Calculated properties

We ran HSE06@PBE on In4Ga4SSe7 in Pm and found that its theoretical minimum vertical band gap is 1.129 eV.
When InSbNP in P3m1 is calculated with HSE06@PBE, the theoretical minimum vertical band gap is 0.814 eV.
When ordered In0.5Ga0.5AlO3 in Cm (+4.5% biaxial strain in the (100) plane, other dimensions held) is calculated with PBE+D3(BJ), the theoretical minimum vertical band gap is 2.311 eV.
We ran GW (G0W0@PBE) on ordered Hf0.5Ti0.5O2 in I-4m2 and found that its theoretical minimum vertical band gap is 4.258 eV.
When strontium aluminum hafnium oxide (SrAl2HfO6) in Imm2 is calculated with HSE06@PBE, the theoretical minimum vertical band gap is 5.936 eV.
Experimentally, unstrained LiTaO3 (R3c) has a smallest direct gap of 4.9 eV (298 K). We ran DFT-HSE06 on lithium tantalum oxide (LiTaO3) in Cmcm (-2% biaxial strain in the (100) plane) and found that its theoretical minimum vertical band gap is 5.421 eV.
We ran PW91 on GaAlN2 in P3m1 and found that its theoretical minimum vertical band gap is 2.707 eV.
When Li4SrSe2Br2 in P4/mmm is calculated with DFT-PBE, the theoretical minimum vertical band gap is 2.698 eV.
We ran rSCAN on lutetium aluminum oxide (LuAlO3) in I4/mcm and found that its theoretical minimum vertical band gap is 4.571 eV.
When HfSSe in P3m1 (-4.5% uniaxial strain along [0001]) is calculated with HSE06@PBE, the theoretical minimum vertical band gap is 2.300 eV.
We ran vdW-DF-cx on a 2D slab of ordered W0.5Mo0.5Te2 (+6% uniaxial strain along a shortest lattice vector) and found that its theoretical minimum vertical band gap is 0.840 eV.
We ran DFT (LDA) on antifluorite Li2S (+3.6% biaxial strain in the (110) plane) and found that its theoretical minimum vertical band gap is 3.927 eV.